Simulation summary

formula & space group & method & conduction-band density of states effective mass [m₀] & m*$_{e}$ along the lightest axis [m₀] & heaviest principal electron mass [m₀] & vertical energy gap from the conduction band edge to the next band up [eV] & density of states effective mass of holes m$_{dh}$ [m₀] & minimum eigenvalue of the hole effective-mass tensor [m₀] \\
\hline
AuAlS2 & R-3m & DFT (r2SCAN) & 0.78 & 0.28 & 0.46 & 2.19 & 2.72 & 0.65 \\